Computed values

aluminum nitride (AlN) [P6_3mc], interstitial Na at the threading mixed (a+c) dislocation, Burgers vector 1/3⟨11-23⟩, line along [0001], glide plane (1-100), lowest core structure found, one defect per 10.0 Å of line by HSE06 on r²SCAN geometries (remark: the same calculation in r2SCAN missed its lab check in Si; the core shifts or is rebuilt, so it depends on the defects' spacing; may not be converged with the cell's size) -> binding energy to the dislocation (positive = attractive) at a Fermi level 1.35 eV above the VBM 3.77 eV, binding energy to the dislocation (positive = attractive) at a Fermi level 4.15 eV above the VBM 6.75 eV
AlOs [Pm-3m], suspended 1.47 nm diameter [100]-oriented nanowire, 38 atoms per repeat, as Al19Os19 by PBEsol on rescaled r²SCAN geometries (remark: this method missed its lab check on elements' work functions) -> Φ 4.68 eV
Ge(111), with one H on each top Ge atom, etch step I(g) → I (on its neighbour Ge), with the surface's Ge-Ge (the named bond) parted, which frees GeI3 (the first reaction of I• near the Ge-Ge back bond of (*Ge)GeI3), 1.25 nm² cell by HSE06-D3(BJ)//r²SCAN+rVV10 (remark: this method missed its lab check on barriers; a barrierless path may exist; a lower path may exist; another bond may react more easily; semilocal DFT tends to lower or remove radicals' barriers; without the halogen atom's spin-orbit coupling) -> energy of the transition state relative to the isolated reactants 0.19 eV
aqueous [Zn(C10H12N2O8)(OH)]³⁻ ion, distorted octahedral, singlet, ligand bound by 2 amine N and 3 carboxyl O; ligand, in any protonation state: ethylenediaminetetraacetate by B3LYP-D4/C-PCM with no outer waters -> internuclear distance between the most positively charged H and the O bonded to it 0.967 Å, zero-point energy 651.1 kJ mol⁻¹, CN_Zn 6
amorphous Ga-Zn mixed oxide with a molar Ga-to-Zn ratio of 1:1, Zn atom (bonded to 5 O at 1.95 to 2.22 Å), defect-free, quenched sample 3 by LAK on r²SCAN geometries (remark: such values missed their lab check; a learned potential made the glass) -> ⁶⁷Zn NMR quadrupolar coupling parameter C_Q -14.9 MHz
AlCTi2 [P6_3/mmc], interstitial Cr by RPBE on r²SCAN geometries (remark: not checked against measurements) -> solution energy of Cr relative to bulk Cr 2.10 eV
α-Al2O3 [R-3c], C on O's site next to Ca on Al's site, charge 0, spin 1/2, about C1 symmetry, nucleus: O with 3 Al at 1.82 to 2.07 Å, 2.38 Å from the atom with the most spin by DD-PBE0 on HSE06 geometries (remark: this charge is never the stable one) -> a_iso(¹⁷O) -79.8 MHz, anisotropic ¹⁷O hyperfine coupling constant b (A∥ = a + 2b) -18.5 MHz, eQV_zz/h at the ¹⁷O nucleus 2.49 MHz, net spin within the atom's Voronoi cell 0.111 electrons
alpha-beryllium oxide, F–F complex (F(O)–F(O)), charge 0, atom: Be with 1 F at 1.53 Å, 2 O at 1.63 to 1.68 Å and 1 Be at 2.16 Å, 1.4 Å from the defect by r2SCAN (remark: leaves out electrons in basins with no nucleus) -> ground-state Bader charge of Be 1.62 e, Be Bader charge variation ΔQ with respect to the perfect lattice -0.10 e
the first transition state in the aqueous cleavage of the Si-Si bond of SiH2F-SiH3 (a cluster model of silicon) by water (helped by NH3), 3 further explicit waters, etchant at 1 mol/L, associative path; at this point: Si-O forms and 2 H transfers by B3LYP-D4/C-PCM -> Si–Si distance to the leaving group 2.357 Å, imaginary frequency magnitude 586 cm-1, bond-forming Si–O distance 1.959 Å, forming bond–leaving group bond angle 93 deg
monoclinic HfO2 [P21/c], Y on Hf's site next to a vacancy of O, in its lowest form at each charge by HSE06 (remark: the supercell may bias an open shell's anisotropy; not checked against measurements) -> lowest principal elastic dipole moment at charge 0 (positive sign: defect expands the lattice) 3.7 eV, middle principal value of the elastic dipole tensor Pij at q = 0 (positive = expands the crystal) 4.5 eV, largest eigenvalue of the defect force-dipole tensor at charge 0 (positive when the defect expands the lattice) 8.1 eV
alpha-quartz SiO2 [P3221], Zr on Si's site next to interstitial O, in its lowest form at each charge by DD-r²SCAN (remark: not checked against measurements) -> (-1/0) thermodynamic transition level above the valence band edge 5.29 eV, rate of change with pressure of ET − EV for the (0/-1) level 7 meV/GPa, pressure coefficient of the depth of the (0/-1) charge transition level below the conduction band edge 122 meV/GPa
wurtzite gallium nitride, Mn–F complex (Mn(Ga)–F(N)), charge +2, spin 2, about Cs symmetry, nucleus: Ga with 4 N at 1.93 to 1.98 Å, 3.13 Å from the atom with the most spin, mean of 2 alike by r²SCAN on HSE06 geometries (remark: the isotropic part lacks core polarization; in a test radical the isotropic part was over 25% off the all-electron value) -> isotropic hyperfine parameter a(⁶⁹Ga) 11.0 MHz, axial hyperfine coupling constant b of ⁶⁹Ga (with A∥ = a + 2b) 0.67 MHz
CH3CH2I* → CH2CH2I* + H* on Mo(110) precovered with 5.3 Br/nm², 1.12 nm² cell by RPBE//rev-vdW-DF2 (remark: the layer rearranges into a higher form than its reference, and a lower one may exist; an adsorbed state may be short-lived; the saddle is mainly another motion than the bond's breaking; further bonds break past the saddle; the top lies below the separated reactants or products) -> reverse Ea relative to isolated adsorbed products -0.17 eV
Al(CH3CH(CH2)CH3)3 adsorbed on Al-terminated θ-CuAl2(001) precovered with 1.6 hfac per nm², 1.83 nm² cell, hfac: hexafluoroacetylacetonate by rev-vdW-DF2 (remark: the surface itself rearranges; it may split as it lands) -> net adsorbate charge (Bader partitioning of the electron density) 0.02 e, adsorption-induced work function change -0.26 eV, top harmonic vibrational frequency of the adsorbed species 3023 cm-1
amorphous In-Zn oxide (In:Zn = 1:1), O atom (bonded to 2 In and 2 Zn; 2.68 Å from the defect) at interstitial H (charge -1; as H on metal; nearest metals In at 1.9 Å, In at 2.0 Å, In at 2.6 Å, In at 3.2 Å and In at 3.5 Å) by r2SCAN (remark: not checked against measurements; a learned potential made the glass; usually not the lowest form at this charge; without the cell's charged background, about 0.2 eV higher per unit of positive charge; with the core hole its sign may differ) -> O 1s XPS binding energy shift (initial-state approximation) referenced to the mean of all O sites in the defect-free film -0.23 eV, O 1s binding energy shift without final-state effects, relative to the same atom in the absence of the defect -0.14 eV
diamond cubic silicon [Fd-3m], N–Al complex (N(Si)–Al(Si)), charge -1, Cs symmetry, local vibrational mode: the highest of 2 by r2SCAN -> ν_harm(¹⁵N) − ν_harm(¹⁴N) for isotopic substitution of the defect N -19.6 cm-1
uncoated rutile-phase GeO2(110), ordered monolayer of the amine C18H39N (R-NH2 → RNH2*, R = octadecyl), 4.2 molecules per nm², 3 per cell by optB88-vdW on rev-vdW-DF2 geometries (remark: not checked against measurements; sensitive to the slab's thickness; not every molecule is bonded to the surface) -> SAM formation energy per molecule vs the unfunctionalized surface and gas-phase precursor (negative if exothermic) -3.47 eV
Hf(cyclo[CCHCHCHCH])(N(CH3)2)3 adsorbed on Si-terminated HfSi(210) (axes b < c < a) by optB88-vdW//rev-vdW-DF2 (remark: the same calculation in rev-vdW-DF2 missed its lab check; an adsorbate's ring lies on the surface, and has nearly left its metal) -> formation energy taking Hf(s), CH4(g), NH3(g) and H2(g) as the reference states 6.16 eV
zincblende gallium arsenide [F-43m], vacancy–Sn complex (Vac(Ga)–Sn(Ga)), charge 0, spin 1, about Cs symmetry, nucleus: Ga with 4 As at 2.44 to 2.47 Å, 2.44 Å from the atom with the most spin by r²SCAN on HSE06 geometries (remark: probably depends on the cell's size) -> net spin within the atom's Voronoi cell 0.007 electrons
a shorted capacitor of wurtzite Al0.67Sc0.33N (0001) on Pt(111) and under W(110), 8 cation planes thick, ordered alloy with zigzag chains of the rarer cation, fcc Pt and bcc W strained to fit the film, abrupt single-domain model, polarized toward the top interface, planes counted from the interface that the polarization points away from by r²SCAN+rVV10 (remark: not checked against measurements; an electrode reconstructed) -> out-of-plane polar cation–anion displacement in cation layer 7 0.49 Å, out-of-plane polar cation–anion displacement in cation layer 8 0.52 Å
near-interface O vacancy in SiO2/Si(110), 5.0 Å into the amorphous SiO2 from interface 1, total charge 0, reaction: Si-Si + a free H atom → Si• + H-Si, or a bridge of H by r2SCAN (remark: one path at one site in one model; only H's modes are counted, with one too many at the saddle; not checked against measurements) -> zero-point energy correction to the forward activation energy, with hydrogen 0.112 eV, zero-point energy contribution to the forward reaction barrier for deuterium 0.079 eV, ΔE_ZPE,rev (H) -0.078 eV, change in reverse barrier height due to zero-point energy, D case -0.055 eV, reaction-energy shift from zero-point motion for ¹H 0.191 eV, reaction ZPE change, products minus reactants, with D 0.135 eV
TaB2 [P6/mmm], Pt on B's site by PBEsol on r²SCAN geometries (remark: not checked against measurements) -> heat of solution of platinum (references: bulk Pt and bulk B) 2.01 eV
a shorted capacitor of polar (Pca21) Hf0.5Zr0.5O2 (001) between Ru(0001) electrodes, 8 cation planes thick, ordered alloy, hcp Ru strained to fit the film, abrupt single-domain model, polarization counted from cubic fluorite, polarized from bottom to top, with one O vacancy in the outermost layer at the top interface, one per 79 Å², neutral cell by RPBE on r²SCAN+rVV10 geometries (remark: not checked against measurements; the electrode is strained by up to 5.9%) -> energy of vacancy formation (uncorrected, O2 reservoir at 0 K) 3.47 eV
single Mg adatom at a close-packed step on vicinal Ta(110) by PBEsol (remark: the same calculation in r2SCAN+rVV10 missed its lab check on barriers) -> terrace migration energy for hopping, upper terrace 0.125 eV, barrier to adatom hopping along the ascending step edge, on the lower terrace side 0.146 eV, step-descent barrier by hopping, from the upper step edge 0.513 eV, step-edge (Ehrlich–Schwoebel) barrier for interlayer hopping, descent saddle minus terrace saddle 0.503 eV